Calculated properties

* tetragonal Sn2YCa (P4/mmm): AM05 DOS near EF (about ±0.4 eV) 0.595 states/eV per atom